Compound, Symmetry, Theory, Remark, ΔE_f [eV/atom]
K3RbI4, #65, SCAN+rVV10, doubtful: it includes the strain energy of another functional's geometry, -1.85
Y3Au2Ga, #123, r2SCAN meta-GGA, -, -0.85
RbBiOTe, #160, DFT (PBEsol), -, -0.83
Y3PtNi2, #123, DFT (PBEsol), -, -0.62
Ta4CuGa, I422, r2SCAN meta-GGA, -, -0.15
RuCu4Al5, P4/mmm, HSE06 hybrid DFT, doubtful: it includes the strain energy of another functional's geometry, -0.37
CaMgRh2Ge2, #164, DFT (PBEsol), -, -0.69
TiRuSi2, Pmn21, r2SCAN meta-GGA, -, -0.62
Ba3GaO, #221, r2SCAN meta-GGA, -, -1.31
ZrZnCu, #187, r2SCAN meta-GGA, -, -0.24
YZrZn2, Fm-3m, rev-vdW-DF2, -, -0.28
PdIn2, #140, BEEF-vdW, -, -0.36
In3AlNSb3, #8, DFT (PBEsol), -, -0.06
Ag2InGaF6, C2/m, HSE06 hybrid DFT, -, -1.91
Ga5PBi3Sb, #160, r2SCAN+SOC, -, -0.07
Rb4HClBr2, #10, optB88-vdW, -, -1.77